DFT results

When Zn2Ni6N [P4/mmm] is calculated with DFT (PBEsol), the electronic DOS in a window of about ±0.4 eV centered on the Fermi energy is 0.758 states/eV per atom.

When Ag substituting for Pt in Mg4PtSi2 [R-3m] (1 in 4) is calculated with HSEsol, the electronic DOS in a window of about ±0.4 eV centered on the Fermi energy is 0.276 states/eV per atom.